Calculated properties

[PBEsol] ordered Cs₀.₅Li₀.₅TaO₃ (space group Fm3̄m): mass density = 7.652 g/cm3, mean NN distance = 2.175 Å, lattice constant a = 8.035 Å, average nearest-neighbor distance at the 12-coordinate Cs site = 2.841 Å
[r2SCAN] TaSbS₅ (space group I4mm): mass density = 3.210 g/cm3, mean NN distance = 2.359 Å, lattice constant a = 6.131 Å, unit-cell parameter c = 12.74 Å, average nearest-neighbor distance at the 5-coordinate Sb site = 2.911 Å
[PBE+D3(BJ)] B4N3Sb (space group P-6m2): mass density = 3.368 g/cm3, mean NN distance = 1.731 Å, lattice constant a = 2.999 Å, average nearest-neighbor distance at the 3-coordinate Sb site = 1.731 Å
[PBEsol] Pb₂SnTiO₆ (space group Fm3̄m): mass density = 8.799 g/cm3, mean NN distance = 2.133 Å, lattice constant a = 7.995 Å, shortest interatomic distance involving Pb = 2.827 Å